DFT results

Crystal & Symmetry & Case & observed & Method & Remark & Result \\
\hline
PbSSeSn & R3m & (11-20)-oriented surface, d_slab = 4.2 Å & - & DFT (PBE) & - & CBM depth below vacuum 3.31 eV \\
A15 niobium-three-tin & Pm-3n & In substitutional on Sn (In_Sn), 1 of 8 replaced & - & DFT (PBEsol) & - & ΔE_sub 0.90 eV \\
MgO & Fm-3m & (110) surface, 6.0 Å film & MgO (Fm-3m): ionisation energy 6.7 eV (MIES) & PBE0@PBE & - & ionization potential 6.45 eV \\
Sb2SSeTe & R3m & - & - & PET-MAD-S 1.6+D3(BJ) (machine-learned potential) & without LO-TO splitting & highest optical phonon frequency at Γ 250 cm^-1 \\
BiPd & P63/mmc & (11-20) surface, 8.5 Å film & - & DFT-LDA & - & work function Φ 4.62 eV \\
AlAsIn2P2 & Imm2 & (010)-oriented surface, d_slab = 12.4 Å & - & r2SCAN meta-GGA & - & ionization potential 5.42 eV \\
C2PtRb2 & P-3m1 & (11-20)-oriented surface, d_slab = 8.2 Å & - & DFT (PBEsol) & - & ionization potential 2.42 eV \\
chalcopyrite AISe & I-42d & - & formation enthalpy -241.8 kJ/mol, or -0.6265 eV/atom & DFT-LDA & - & formation energy per atom -0.36 eV per atom \\
Ni2Pt & Immm & (100)-oriented surface, d_slab = 5.3 Å & - & vdW-DF-C09 & - & net spin moment 0.64 Bohr magnetons per atom \\
CHfNZr & R3m & P substitutional on C (P_C), 1 of 7 replaced & - & DFT-LDA & doubtful: it includes the strain energy of another functional's geometry & ΔE_sub 1.09 eV \\
SiTiY & P4/nmm & (100)-oriented surface, d_slab = 4.0 Å & - & r2SCAN meta-GGA & doubtful: it includes the strain energy of another functional's geometry & surface formation energy 1.54 J m⁻² \\
Li2CN2 & I4/mmm & (100) surface, 3.7 Å film & - & PBE0@PBE & - & ionization potential 6.17 eV \\
AgAs2AuK4 & C2/m & - & - & r2SCAN meta-GGA & doubtful: it includes the strain energy of another functional's geometry & mixing energy relative to K2AgAs and K2AuAs in the Cmcm structure -3.461 meV per atom \\
CoCu2 & I4/mmm & - & - & WC & - & D(E) averaged from about 0.2 eV below to about 0.2 eV above EF 0.809 states/eV per atom; average Fermi velocity 3.577 10⁵ m/s; spin polarization near EF -59.91 %; highest spin magnetic moment among all atomic sites 1.572 μB \\
antifluorite dimagnesium germanide & - & (111)-oriented surface, d_slab = 11.0 Å & - & DFT (PBEsol) & - & ionization potential 3.33 eV \\
AlN6Sc5 & P31m & - & - & DFT (PBEsol) & - & theoretical density 3.668 g/cm³; avg. NN distance rNN 2.051 angstrom; cell length a 6.280 angstrom; c lattice constant 4.450 angstrom; mean bond length at the Al site for 4-fold coordination 1.990 angstrom; mean bond length at the Sc site for 4-fold coordination 2.141 angstrom \\
fcc elemental iron & - & (001)-oriented surface, d_slab = 3.5 Å & - & DFT (PBE) & not the ground state & avg. NN distance rNN 2.463 angstrom; slab thickness between the outermost nuclei 1.883 angstrom; smallest interatomic separation 2.463 angstrom \\
MgZnSe2 & P3m1 & (11-20) surface, 6.2 Å film & - & PBE+D3(BJ) & doubtful: it includes the strain energy of another functional's geometry & surface formation energy 0.59 J m⁻² \\
pyrite-type PtSb2 & Pa-3 & Ga substituting for Pt, 1 in 8 & - & DFT (PBEsol) & - & ΔE_sub 2.13 eV \\
Ga3S4Sb & I4/mmm & (100)-oriented surface, d_slab = 11.0 Å & - & DFT (PBE) & doubtful & D(E) averaged from about 0.2 eV below to about 0.2 eV above EF 0.373 states/eV per atom \\
Na2LiGaAs2 & Cmce & (110) surface, 13.9 Å film & - & PBE+D3 & - & computed electronic band gap 0.71 eV \\
Cl5Cu2Li3 & C2/m & - & - & DFT (PBE) & - & volume per atom 20.0 A^3/atom \\
TiSi (titanium monosilicide) & Cmmm & (100)-oriented surface, d_slab = 10.9 Å & - & DFT-LDA & - & D(E) averaged from about 0.2 eV below to about 0.2 eV above EF 0.693 states/eV per atom \\
β-gallium sesquioxide & - & - & formation enthalpy -1089.8 kJ/mol (298 K) & vdW-DF2 & doubtful: it includes the strain energy of another functional's geometry & formation energy per atom -1.81 eV per atom \\
ordered Ga0.8Al0.2P & I-4 & - & - & DFT (PBEsol) & - & effective mass of electrons 0.33 m_e \\
D022 niobium trialuminide & I4/mmm & (100)-oriented surface, d_slab = 3.8 Å & - & DFT (PBEsol) & - & avg. NN distance rNN 2.639 angstrom; slab thickness between the outermost nuclei 1.861 angstrom; smallest interatomic separation 2.609 angstrom \\
ordered Hf0.5Ti0.5N & P4/mmm & (110)-oriented surface, d_slab = 8.8 Å & - & DFT (PBE) & - & work function Φ 2.34 eV \\
Si4TaW & Cmmm & - & - & DFT (PBEsol) & - & D(E) averaged from about 0.2 eV below to about 0.2 eV above EF 0.233 states/eV per atom \\
CdSSeZn & P3m1 & (11-20)-oriented surface, d_slab = 8.2 Å & - & revPBE & doubtful: it includes the strain energy of another functional's geometry & surface formation energy 0.20 J m⁻² \\
SSb6Se4Te4 & - & Si substitutional on Sb (Si_Sb) (site 3 of 4) in a sheet, 16.7% Si-doped & - & HSE06 hybrid DFT & doubtful: a missing or small moment may come from starting with too little spin, or none & computed largest eigenvalue gap in the neighborhood of the Fermi level 0.479 eV; computed highest occupied to lowest unoccupied eigenvalue gap 0.000 eV; cell spin magnetic moment 0.000 μB; highest spin magnetic moment among all atomic sites 0.000 μB \\
Sb2S3 (diantimony trisulfide) & - & ultrathin sheet & - & DFT (PBE) & - & ionization potential 5.51 eV \\
AsGa2N & P3m1 & Ge substitutional on As (Ge_As) (site 1 of 4), 8.33% Ge-doped & - & r2SCAN meta-GGA & - & D(E) averaged from about 0.4 eV below to about 0.4 eV above EF 0.109 states/eV per atom \\